We ran RPBE//rev-vdW-DF2 on SiI<sub>2</sub>N(CH<sub>3</sub>)<sub>2</sub> on Si-terminated C54-TiSi<sub>2</sub>(111) (remark: the same calculation in rev-vdW-DF2 missed its lab check) and found that its formation energy referenced to gas-phase CH<sub>4</sub>, NH<sub>3</sub>, SiH<sub>4</sub>, HI and H<sub>2</sub> is 0.57 eV.
We ran RPBE//rev-vdW-DF2 on CH<sub>3</sub>C(CH<sub>2</sub>)NCCH<sub>3</sub> on Si-terminated CoSi<sub>2</sub>(111) (remark: the same calculation in rev-vdW-DF2 missed its lab check) and found that its E<sub>f</sub> [CH<sub>4</sub>(g)/NH<sub>3</sub>(g)/H<sub>2</sub>(g) reference] is 6.41 eV.
When F_O in amorphous In-Zn oxide (In:Zn = 1:3) (mean over sites, Fermi level at the conduction band minimum, against ½F<sub>2</sub> and ½O<sub>2</sub>) is calculated with HSE06 (remark: a learned potential made the glass; not checked against measurements; some sites trap no further electrons), the E^f (q = +1) is -1.10 eV.
When N_O in amorphous Ga-Zn oxide (Ga:Zn = 1:5) (on O site, pre-defect bond distances 1.82 Å to Ga and 1.94/2.07/2.11 Å to Zn, E<sub>C</sub> − E<sub>F</sub> = 0, w.r.t. ½N<sub>2</sub> and ½O<sub>2</sub>) is calculated with HSE06 (relaxed in HSE06) (remark: a learned potential made the glass; not checked against measurements, and a related check on crystals missed; one site in one model; includes a lasting rearrangement of the glass), the E^f (q = +1) is 5.49 eV and the E^f (q = -1) is 3.66 eV.
When an O<sub>2</sub> molecule at an interstitial site in amorphous InGaZnO with an In:Ga:Zn ratio of 2:1:2 (average over void-adjacent sites, E<sub>F</sub> = E<sub>C</sub>, referenced to gas-phase O<sub>2</sub>) is calculated with HISS (remark: a learned potential made the glass; not checked against measurements, and a related check on crystals missed; without dispersion), the E^f (q = 0) is 1.13 eV, the E^f (q = -1) is 0.11 eV and the E^f (q = -2) is -0.57 eV.
When Cl_O in amorphous Ga-Zn oxide (Ga:Zn = 1:2) (on O site, pre-defect bond distances 1.85 Å to Ga and 1.97/2.02/2.12 Å to Zn, E<sub>C</sub> − E<sub>F</sub> = 0, w.r.t. ½Cl<sub>2</sub> and ½O<sub>2</sub>) is calculated with HISS (remark: a learned potential made the glass; not checked against measurements; one site in one model; the ion has left its site, so it's more like an interstitial near a neutral vacancy), the E^f (q = -1) is 2.05 eV.
When Ru(Me-amd) adsorbed on Ru(10-11) (Me-amd: N,N'-dimethylacetamidinate) is calculated with rev-vdW-DF2 (remark: this method missed its lab check), the formation energy referenced to solid Ru and gas-phase CH<sub>4</sub>, NH<sub>3</sub> and H<sub>2</sub> is 3.16 eV.
When V_N defect in the interface region of Al<sub>2</sub>O<sub>3</sub> on GaN(0001) (1.5 Å into the GaN from interface 1, the Ga face, (0001), of GaN against Al2O3, at a site bonded to 4 Ga, Fermi level at the VBM of GaN, against N2 molecules) is calculated with HSE06 (remark: one site in one model; not converged with the cell's size; not checked against measurements), the defect formation energy E<sub>f</sub> for q = -2 is 10.87 eV and the defect formation energy E<sub>f</sub> for q = -3 is 14.93 eV.